First-principles data

According to r2SCAN, TaV2Ga2 [C2/m] has a D(E_F) of 0.50 per eV per atom.
At the r2SCAN level, monoclinic Zr₂Mo₃Ge₄ [No. 14] shows a D(E_F) of 0.63 per eV per atom.
At the r2SCAN level, MgSi23 [Pm-3n] shows a D(E_F) of 0.055 per eV per atom.
According to r2SCAN+rVV10, rhombohedral Ti₄GeTe₈ [No. 160] has a D(E_F) of 0.39 per eV per atom.
According to r2SCAN, tetragonal Y₂MgIr₃Ge₄ [No. 115] has a D(E_F) of 0.44 per eV per atom.
At the r2SCAN level, monoclinic Hf₂V₃Si₄ [No. 14] shows a D(E_F) of 0.46 per eV per atom.
At the r2SCAN+rVV10 level, rhombohedral Sn₂BiSb [No. 166] shows a D(E_F) of 0.43 per eV per atom.
At the r2SCAN level, Y6RhPd2 [Immm] shows a D(E_F) of 0.73 per eV per atom.